At the r²SCAN level, (001) cleavage through a layer of substitutional Fe on Mo sites in MoSi2 (I4/mmm, no. 139) (C11b, Fe areal density 2.44 atoms/nm², i.e. 1 per 4 primitive cells of the cleavage plane, no net charge, cleavage between layers separated by 1.33 Å, symmetric Si termination) shows a normal traction Tn at rigid opening δ = 0.25 Å of 26.0 GPa, a normal traction Tn at rigid opening δ = 0.45 Å of 32.6 GPa, a normal traction Tn at rigid opening δ = 0.56 Å of 33.2 GPa, a normal traction Tn at rigid opening δ = 0.65 Å of 32.8 GPa, a normal traction Tn at rigid opening δ = 0.9 Å of 29.0 GPa and a normal traction Tn at rigid opening δ = 1.4 Å of 16.5 GPa.